formula	case	method	remark	net charge on O from ground-state IAO population analysis [e]
amorphous InGaZn₄O₇ with an amorphous HfO₂ overlayer	O atom (bonded to 1 H at 1.01 Å, 1 Zn at 1.99 Å and 2 Hf at 2.13 to 2.66 Å; bonded to the added H; 0.4 Å into the amorphous HfO2 from the interface) at a Zn vacancy with added H (charge -1; 1.4 Å into the amorphous InGaZn4O7 from the interface) in a stack	HSE	one small model of the interface; includes a wider rearrangement of the stack; the passivant doesn't stay bonded at the defect	-0.92
HfO₂/SiO₂/Si₀.₅Ge₀.₅(001) (channel strained to Si)	O atom (bonded to 2 Si at 1.65 to 1.66 Å with an angle of 139°; 2.6 Å from the defect's centre; 2.9 Å into the amorphous SiO2 from the Si0.5Ge0.5/SiO2 interface at the channel's upper face) at an O vacancy (charge 0; 2.3 Å into the amorphous SiO2 from the Si0.5Ge0.5/SiO2 interface at the channel's upper face) in a stack	HSE	one small model of the interface; the alloy is an ordered stand-in	-0.91
amorphous InGaZn₄O₇ with an amorphous Al₂O₃ overlayer	O atom (bonded to 1 H at 0.97 Å, 1 Ga at 1.88 Å, 1 Zn at 1.96 Å and 1 In at 2.30 Å; bonded to the added H; 4.2 Å into the amorphous InGaZn4O7 from the interface) at C on O's site with added H (charge +7; 2.8 Å into the amorphous InGaZn4O7 from the interface) in a stack	HSE	one small model of the interface; includes a wider rearrangement of the stack; an unsure alignment; atoms move off their sites	-0.82
amorphous Al2O3 on amorphous In3GaZn2O8	O atom (bonded to 2 Al at 1.84 to 2.01 Å and 2 In at 2.06 to 2.29 Å; 4.4 Å from the defect's centre; 0.6 Å into the amorphous In3GaZn2O8 from the interface) at an O vacancy (charge +2; 1.2 Å into the amorphous Al2O3 from the interface) in a stack	HSE	one small model of the interface; includes a wider rearrangement of the stack	-0.85